First-principles data

* rhombohedral AuSn2SeS3 (R-3m), 197Au nuclear gamma resonance (NGR) spectrum: r2SCAN+rVV10 gold quadrupole splitting Δ 4.48 mm/s, zz component of the Au electric-field-gradient tensor in its principal axis system 42.2 ×10²¹ V/m², EFG asymmetry parameter η at the Au site 0.00
* orthorhombic BaY2O4 (Pnma), yttrium self-interstitial (Y_i), in the growth that favours it most: r2SCAN with HSE06 band edges formation energy (E_F = E_g/2) 1.08 eV
* orthorhombic MgB2C2 (Cmce), boron self-interstitial (B_i), in the growth that favours it most: r2SCAN with HSE06 band edges (remark: further charges may be stable) formation energy (E_F = E_g/2) 3.28 eV
* rhombohedral BaIr3Si7 (R-3c): r²SCAN magnitude of e²qQ/h at the Ir site 129 MHz, highest zero-field quadrupole resonance frequency of the Ir nuclei 69.0 MHz
* tetragonal Zr2Pt9Au (P4/mmm), 197Au nuclear gamma resonance (NGR) spectrum: r²SCAN gold quadrupole splitting Δ 0.43 mm/s, zz component of the Au electric-field-gradient tensor in its principal axis system 4.01 ×10²¹ V/m², EFG asymmetry parameter η at the Au site 0.00
* Y3Ir2PtIn3 (P-62m), 193Ir Mössbauer spectrum: r²SCAN iridium quadrupole splitting Δ 4.53 mm/s, zz component of the Ir electric-field-gradient tensor in its principal axis system 29.4 ×10²¹ V/m², EFG asymmetry parameter η at the Ir site 0.00
* orthorhombic SnIrO4 (Cmmm), 193Ir nuclear gamma resonance (NGR) spectrum: r²SCAN iridium quadrupole splitting Δ -2.34 mm/s, zz component of the Ir electric-field-gradient tensor in its principal axis system -15.1 ×10²¹ V/m², EFG asymmetry parameter η at the Ir site 0.14
* 2D heterostructure BiTeI/InSe: r2SCAN+rVV10 with HSE06 band edges (remark: this method failed a lab check: barrier for holes) valence band offset (InSe relative to BiTeI) -0.164 eV
* rhombohedral Mn2NiPtSb2 (R3m): r2SCAN with spin–orbit coupling orbital contribution to the Pt magnetic moment with spins oriented along the c axis -0.006 Bohr magnetons, Pt orbital magnetic moment (spin quantization axis along a) 0.005 Bohr magnetons
* orthorhombic La2MgIr2Al (Ibam): r²SCAN EFG asymmetry parameter η at the La site 0.10
* Y2MgIr2 (C2/c), 193Ir Mössbauer spectrum: r²SCAN iridium quadrupole splitting Δ -4.81 mm/s, zz component of the Ir electric-field-gradient tensor in its principal axis system -31.0 ×10²¹ V/m², EFG asymmetry parameter η at the Ir site 0.21
* Sc4CoNi2Pt (R-3m): r²SCAN zz component of the Pt electric-field-gradient tensor in its principal axis system -3.16 ×10²¹ V/m²
* tetragonal Mn5Ga2Al (I4/mmm): r²SCAN Poisson ratio 0.18
* trigonal ZnS2O6F2 (P-3), at 300 K: r2SCAN+rVV10 lattice thermal conductivity 1.9 W m⁻¹ K⁻¹, isotope-pure lattice thermal conductivity (LTC) 2.0 W m⁻¹ K⁻¹, κ_ph with boundary scattering for 100 nm grains 1.7 W m⁻¹ K⁻¹, phonon thermal diffusivity D_ph 0.91 mm²/s, heat-capacity-weighted anharmonic linewidth (% of frequency) 3.1
* CrB2 on GaN(10-10): r²SCAN interfacial energy per unit area (γ_int) 1.82 J/m2
* orthorhombic TbBS3 (Pna21): r²SCAN square root of the a-axis mean-square displacement of Tb at 298 K 0.091 Å, root mean square displacement (RMSD) of Tb along the crystallographic b axis at 298 K 0.106 Å, rms displacement of Tb along c at 298 K 0.086 Å, square root of the a-axis mean-square displacement of B at 298 K 0.097 Å, root mean square displacement (RMSD) of B along the crystallographic b axis at 298 K 0.096 Å, rms displacement of B along c at 298 K 0.093 Å